Simulation summary

triclinic strontium beryllium indium iodide Sr3BeIn8I32 (space group P1, #1) by HSE06 → calculated band gap 2.47 eV
La9Si6O26 (space group P3) by HSE06 → calculated band gap 1.71 eV